Computed values

With r²SCAN + a Boltzmann size-effect model, we obtain for hexagonal ReB₂ ((11-20) top surface, current along [1-100], single crystal with fully diffuse surfaces) (remark: not checked against measurements; its bulk resistivity comes from a calculation that missed its lab check) a film resistivity ρ at t = 5 nm, T = 295 K of 25.8 μΩ-cm, a film resistivity ρ at t = 10 nm, T = 295 K of 19.7 μΩ-cm and a film resistivity ρ at t = 20 nm, T = 295 K of 16.2 μΩ-cm.
With RPBE + a Boltzmann size-effect model, we obtain for Au₂TiAl (Fm3̄m) ((111) top surface, current in that plane and perpendicular to [10-1], single crystal with fully diffuse surfaces) (remark: not checked against measurements; its bulk resistivity comes from a calculation that missed its lab check; the lattice has imaginary phonons at 295 K in one or more functionals) a film resistivity ρ at t = 5 nm, T = 295 K of 65.7 μΩ-cm, a film resistivity ρ at t = 10 nm, T = 295 K of 58.0 μΩ-cm and a film resistivity ρ at t = 20 nm, T = 295 K of 54.6 μΩ-cm.
With r²SCAN + a Boltzmann size-effect model, we obtain for Al₆Re (Cmcm) ((011) top surface, current in that plane and perpendicular to [100], single crystal with fully diffuse surfaces) (remark: not checked against measurements; its bulk resistivity comes from a calculation that missed its lab check) a film resistivity ρ at t = 5 nm, T = 295 K of 62.7 μΩ-cm, a film resistivity ρ at t = 10 nm, T = 295 K of 51.8 μΩ-cm and a film resistivity ρ at t = 20 nm, T = 295 K of 46.2 μΩ-cm.
Calculations on CrB-type ZrAl (Cmcm) (averaged over orientations, single crystal with fully diffuse surfaces) with r²SCAN + a Boltzmann size-effect model (remark: not checked against measurements; its bulk resistivity comes from a calculation that missed its lab check) yield a film resistivity ρ at t = 5 nm, T = 295 K of 54.5 μΩ-cm, a film resistivity ρ at t = 10 nm, T = 295 K of 45.2 μΩ-cm, a film resistivity ρ at t = 20 nm, T = 295 K of 40.5 μΩ-cm and a film resistivity ρ at t = 50 nm, T = 295 K of 38.0 μΩ-cm.
Calculations on A15 Mo₃Al (Pm3̄n) (averaged over orientations, single crystal with fully diffuse surfaces) with r²SCAN+SOC + a Boltzmann size-effect model (remark: not checked against measurements; its bulk resistivity comes from a calculation that missed its lab check) yield a film resistivity ρ at t = 5 nm, T = 295 K of 35.7 μΩ-cm, a film resistivity ρ at t = 10 nm, T = 295 K of 28.5 μΩ-cm, a film resistivity ρ at t = 20 nm, T = 295 K of 24.9 μΩ-cm and a film resistivity ρ at t = 50 nm, T = 295 K of 22.8 μΩ-cm.
With r²SCAN + a Boltzmann size-effect model, we obtain for B27 TiSi ((011) top surface, current along [01-1], single crystal with fully diffuse surfaces) (remark: not checked against measurements; its bulk resistivity comes from a calculation that missed its lab check) a film resistivity ρ at t = 5 nm, T = 295 K of 50.9 μΩ-cm, a film resistivity ρ at t = 10 nm, T = 295 K of 36.2 μΩ-cm and a film resistivity ρ at t = 20 nm, T = 295 K of 28.2 μΩ-cm.
With r²SCAN + a Boltzmann size-effect model, we obtain for Pd₅AgP (P4/mmm) (averaged over orientations, single crystal with fully diffuse surfaces) (remark: not checked against measurements; its bulk resistivity comes from a calculation that missed its lab check) a film resistivity ρ at t = 5 nm, T = 295 K of 21.8 μΩ-cm, a film resistivity ρ at t = 10 nm, T = 295 K of 15.9 μΩ-cm, a film resistivity ρ at t = 20 nm, T = 295 K of 12.7 μΩ-cm and a film resistivity ρ at t = 50 nm, T = 295 K of 10.6 μΩ-cm.
With r²SCAN + a Boltzmann size-effect model, we obtain for LiBi (P4/mmm) ((100) top surface, current in that plane and perpendicular to [010], single crystal with fully diffuse surfaces) (remark: not checked against measurements; its bulk resistivity comes from a calculation that missed its lab check) a film resistivity ρ at t = 5 nm, T = 295 K of 38.1 μΩ-cm, a film resistivity ρ at t = 10 nm, T = 295 K of 29.7 μΩ-cm and a film resistivity ρ at t = 20 nm, T = 295 K of 25.7 μΩ-cm.
Calculations on fluorite-type PtGa₂ (Fm3̄m) ((001) top surface, current along [110], single crystal with fully diffuse surfaces) with r²SCAN + a Boltzmann size-effect model (remark: not checked against measurements; its bulk resistivity comes from a calculation that missed its lab check) yield a film resistivity ρ at t = 5 nm, T = 295 K of 20.3 μΩ-cm, a film resistivity ρ at t = 10 nm, T = 295 K of 15.6 μΩ-cm and a film resistivity ρ at t = 20 nm, T = 295 K of 13.0 μΩ-cm.
With r²SCAN+SOC + a Boltzmann size-effect model, we obtain for LiRuIn₂ (Fm3̄m) (averaged over orientations, single crystal with fully diffuse surfaces) (remark: not checked against measurements; its bulk resistivity comes from a calculation that missed its lab check) a film resistivity ρ at t = 5 nm, T = 295 K of 21.3 μΩ-cm, a film resistivity ρ at t = 10 nm, T = 295 K of 16.6 μΩ-cm, a film resistivity ρ at t = 20 nm, T = 295 K of 14.1 μΩ-cm and a film resistivity ρ at t = 50 nm, T = 295 K of 12.6 μΩ-cm.
With r²SCAN + a Boltzmann size-effect model, we obtain for Al₃Ni (Pnma) ((111) top surface, current in that plane and perpendicular to [10-1], single crystal with fully diffuse surfaces) (remark: not checked against measurements; its bulk resistivity comes from a calculation that missed its lab check) a film resistivity ρ at t = 5 nm, T = 295 K of 25.0 μΩ-cm, a film resistivity ρ at t = 10 nm, T = 295 K of 19.1 μΩ-cm and a film resistivity ρ at t = 20 nm, T = 295 K of 15.9 μΩ-cm.
With r²SCAN + a Boltzmann size-effect model, we obtain for LuNi₂Si₂ (I4/mmm) ((110) top surface, current in that plane and perpendicular to [1-11], single crystal with fully diffuse surfaces) (remark: not checked against measurements; its bulk resistivity comes from a calculation that missed its lab check) a film resistivity ρ at t = 5 nm, T = 295 K of 26.6 μΩ-cm, a film resistivity ρ at t = 10 nm, T = 295 K of 22.5 μΩ-cm and a film resistivity ρ at t = 20 nm, T = 295 K of 20.3 μΩ-cm.
Calculations on Re₃N (P6̄m2) ((0001) top surface, current in that plane and perpendicular to [11-20], single crystal with fully diffuse surfaces) with r²SCAN + a Boltzmann size-effect model (remark: not checked against measurements; its bulk resistivity comes from a calculation that missed its lab check) yield a film resistivity ρ at t = 5 nm, T = 295 K of 21.9 μΩ-cm, a film resistivity ρ at t = 10 nm, T = 295 K of 19.4 μΩ-cm and a film resistivity ρ at t = 20 nm, T = 295 K of 18.0 μΩ-cm.
With r²SCAN + a Boltzmann size-effect model, we obtain for Mg₂Rh (I4/mmm) ((101) top surface, current along [010], single crystal with fully diffuse surfaces) (remark: not checked against measurements; its bulk resistivity comes from a calculation that missed its lab check) a film resistivity ρ at t = 5 nm, T = 295 K of 25.1 μΩ-cm, a film resistivity ρ at t = 10 nm, T = 295 K of 16.4 μΩ-cm and a film resistivity ρ at t = 20 nm, T = 295 K of 11.6 μΩ-cm.
Calculations on B19 MoIr (Pmma) ((011) top surface, current in that plane and perpendicular to [100], single crystal with fully diffuse surfaces) with r²SCAN + a Boltzmann size-effect model (remark: not checked against measurements; its bulk resistivity comes from a calculation that missed its lab check; the phonons aren't converged) yield a film resistivity ρ at t = 5 nm, T = 295 K of 18.6 μΩ-cm, a film resistivity ρ at t = 10 nm, T = 295 K of 15.1 μΩ-cm and a film resistivity ρ at t = 20 nm, T = 295 K of 13.1 μΩ-cm.
With r²SCAN + a Boltzmann size-effect model, we obtain for L12 Zr₃Al (averaged over orientations, single crystal with fully diffuse surfaces) (remark: not checked against measurements; its bulk resistivity comes from a calculation that missed its lab check) a film resistivity ρ at t = 5 nm, T = 295 K of 49.8 μΩ-cm, a film resistivity ρ at t = 10 nm, T = 295 K of 42.5 μΩ-cm, a film resistivity ρ at t = 20 nm, T = 295 K of 39.0 μΩ-cm and a film resistivity ρ at t = 50 nm, T = 295 K of 37.1 μΩ-cm.
Calculations on C15 HfMo₂ (averaged over orientations, single crystal with fully diffuse surfaces) with PBEsol + a Boltzmann size-effect model (remark: not checked against measurements; its bulk resistivity comes from a calculation that missed its lab check) yield a film resistivity ρ at t = 5 nm, T = 295 K of 22.7 μΩ-cm, a film resistivity ρ at t = 10 nm, T = 295 K of 17.4 μΩ-cm, a film resistivity ρ at t = 20 nm, T = 295 K of 14.5 μΩ-cm and a film resistivity ρ at t = 50 nm, T = 295 K of 12.8 μΩ-cm.
With r²SCAN + a Boltzmann size-effect model, we obtain for cubic Laves phase Al2Lu (Fd-3m) (averaged over orientations, single crystal with fully diffuse surfaces) (remark: not checked against measurements; its bulk resistivity comes from a calculation that missed its lab check) a film resistivity ρ at t = 5 nm, T = 295 K of 35.0 μΩ-cm, a film resistivity ρ at t = 10 nm, T = 295 K of 27.8 μΩ-cm, a film resistivity ρ at t = 20 nm, T = 295 K of 24.0 μΩ-cm and a film resistivity ρ at t = 50 nm, T = 295 K of 21.8 μΩ-cm.
Calculations on Ni5Al3 (Cmmm) (averaged over orientations, single crystal with fully diffuse surfaces, with the a axis shorter than b) with PBEsol + a Boltzmann size-effect model (remark: not checked against measurements; its bulk resistivity comes from a calculation that missed its lab check) yield a film resistivity ρ at t = 5 nm, T = 295 K of 26.3 μΩ-cm, a film resistivity ρ at t = 10 nm, T = 295 K of 20.1 μΩ-cm, a film resistivity ρ at t = 20 nm, T = 295 K of 16.8 μΩ-cm and a film resistivity ρ at t = 50 nm, T = 295 K of 14.8 μΩ-cm.
With r²SCAN + a Boltzmann size-effect model, we obtain for β1-Cu3Al (Fm-3m) (averaged over orientations, single crystal with fully diffuse surfaces) (remark: not checked against measurements; its bulk resistivity comes from a calculation that missed its lab check; the phonons aren't converged; the lattice has imaginary phonons at 295 K in one or more functionals) a film resistivity ρ at t = 5 nm, T = 295 K of 10.8 μΩ-cm, a film resistivity ρ at t = 10 nm, T = 295 K of 7.70 μΩ-cm, a film resistivity ρ at t = 20 nm, T = 295 K of 5.98 μΩ-cm and a film resistivity ρ at t = 50 nm, T = 295 K of 4.91 μΩ-cm.
Calculations on YCu₂Si₂ (I4/mmm) ((001) top surface, current along [100], single crystal with fully diffuse surfaces) with r²SCAN + a Boltzmann size-effect model (remark: not checked against measurements; its bulk resistivity comes from a calculation that missed its lab check) yield a film resistivity ρ at t = 5 nm, T = 295 K of 19.4 μΩ-cm, a film resistivity ρ at t = 10 nm, T = 295 K of 15.3 μΩ-cm and a film resistivity ρ at t = 20 nm, T = 295 K of 12.8 μΩ-cm.
Calculations on L12 LuGa₃ ((111) top surface, current in that plane and perpendicular to [10-1], single crystal with fully diffuse surfaces) with r²SCAN + a Boltzmann size-effect model (remark: not checked against measurements; its bulk resistivity comes from a calculation that missed its lab check) yield a film resistivity ρ at t = 5 nm, T = 295 K of 20.1 μΩ-cm, a film resistivity ρ at t = 10 nm, T = 295 K of 16.5 μΩ-cm and a film resistivity ρ at t = 20 nm, T = 295 K of 14.5 μΩ-cm.
With RPBE + a Boltzmann size-effect model, we obtain for delta-Pd2Al3 (P-3m1) (averaged over orientations, single crystal with fully diffuse surfaces) (remark: not checked against measurements; its bulk resistivity comes from a calculation that missed its lab check) a film resistivity ρ at t = 5 nm, T = 295 K of 20.7 μΩ-cm, a film resistivity ρ at t = 10 nm, T = 295 K of 14.5 μΩ-cm, a film resistivity ρ at t = 20 nm, T = 295 K of 11.0 μΩ-cm and a film resistivity ρ at t = 50 nm, T = 295 K of 8.69 μΩ-cm.
Calculations on VIr3 (Pm-3m) ((110) top surface, current along [001], single crystal with fully diffuse surfaces) with r²SCAN + a Boltzmann size-effect model (remark: not checked against measurements; its bulk resistivity comes from a calculation that missed its lab check) yield a film resistivity ρ at t = 5 nm, T = 295 K of 20.6 μΩ-cm, a film resistivity ρ at t = 10 nm, T = 295 K of 16.0 μΩ-cm and a film resistivity ρ at t = 20 nm, T = 295 K of 13.4 μΩ-cm.
With r²SCAN + a Boltzmann size-effect model, we obtain for ZrAu₃ (Pmmn) ((011) top surface, current in that plane and perpendicular to [100], single crystal with fully diffuse surfaces, with the a axis shorter than b) (remark: not checked against measurements; its bulk resistivity comes from a calculation that missed its lab check) a film resistivity ρ at t = 5 nm, T = 295 K of 44.6 μΩ-cm, a film resistivity ρ at t = 10 nm, T = 295 K of 36.4 μΩ-cm and a film resistivity ρ at t = 20 nm, T = 295 K of 32.4 μΩ-cm.
With r²SCAN + a Boltzmann size-effect model, we obtain for TiPt8 (I4/mmm) ((110) top surface, current along [001], single crystal with fully diffuse surfaces) (remark: not checked against measurements; its bulk resistivity comes from a calculation that missed its lab check) a film resistivity ρ at t = 5 nm, T = 295 K of 18.1 μΩ-cm, a film resistivity ρ at t = 10 nm, T = 295 K of 15.0 μΩ-cm and a film resistivity ρ at t = 20 nm, T = 295 K of 13.1 μΩ-cm.
Calculations on tetragonal Mo5Si3 (I4/mcm) ((111) top surface, current along [10-1], single crystal with fully diffuse surfaces) with r²SCAN + a Boltzmann size-effect model (remark: not checked against measurements; its bulk resistivity comes from a calculation that missed its lab check) yield a film resistivity ρ at t = 5 nm, T = 295 K of 57.3 μΩ-cm, a film resistivity ρ at t = 10 nm, T = 295 K of 49.0 μΩ-cm and a film resistivity ρ at t = 20 nm, T = 295 K of 45.0 μΩ-cm.
With r²SCAN + a Boltzmann size-effect model, we obtain for ScOs₂ (P6₃/mmc) ((10-11) top surface, current along [-12-10], single crystal with fully diffuse surfaces) (remark: not checked against measurements; its bulk resistivity comes from a calculation that missed its lab check; the mean free path is too short for Boltzmann transport to be reliable) a film resistivity ρ at t = 5 nm, T = 295 K of 122 μΩ-cm, a film resistivity ρ at t = 10 nm, T = 295 K of 112 μΩ-cm and a film resistivity ρ at t = 20 nm, T = 295 K of 108 μΩ-cm.
Calculations on B19 MoRh ((100) top surface, current in that plane and perpendicular to [010], single crystal with fully diffuse surfaces) with PBEsol + a Boltzmann size-effect model (remark: not checked against measurements; its bulk resistivity comes from a calculation that missed its lab check; the lattice has imaginary phonons at 295 K in one or more functionals) yield a film resistivity ρ at t = 5 nm, T = 295 K of 17.3 μΩ-cm, a film resistivity ρ at t = 10 nm, T = 295 K of 14.2 μΩ-cm and a film resistivity ρ at t = 20 nm, T = 295 K of 12.6 μΩ-cm.
Calculations on L12 Ni₃Si (averaged over orientations, single crystal with fully diffuse surfaces) with r²SCAN + a Boltzmann size-effect model (remark: not checked against measurements; its bulk resistivity comes from a calculation that missed its lab check) yield a film resistivity ρ at t = 5 nm, T = 295 K of 61.8 μΩ-cm, a film resistivity ρ at t = 10 nm, T = 295 K of 48.8 μΩ-cm, a film resistivity ρ at t = 20 nm, T = 295 K of 41.9 μΩ-cm and a film resistivity ρ at t = 50 nm, T = 295 K of 37.8 μΩ-cm.
Calculations on LuNi2Ge2 (I4/mmm) ((101) top surface, current along [010], single crystal with fully diffuse surfaces) with r²SCAN + a Boltzmann size-effect model (remark: not checked against measurements; its bulk resistivity comes from a calculation that missed its lab check) yield a film resistivity ρ at t = 5 nm, T = 295 K of 44.9 μΩ-cm, a film resistivity ρ at t = 10 nm, T = 295 K of 37.4 μΩ-cm and a film resistivity ρ at t = 20 nm, T = 295 K of 33.7 μΩ-cm.
With r²SCAN + a Boltzmann size-effect model, we obtain for CaCu₂Ge₂ (I4/mmm) ((110) top surface, current in that plane and perpendicular to [1-10], single crystal with fully diffuse surfaces) (remark: not checked against measurements; its bulk resistivity comes from a calculation that missed its lab check) a film resistivity ρ at t = 5 nm, T = 295 K of 15.0 μΩ-cm, a film resistivity ρ at t = 10 nm, T = 295 K of 11.3 μΩ-cm and a film resistivity ρ at t = 20 nm, T = 295 K of 9.21 μΩ-cm.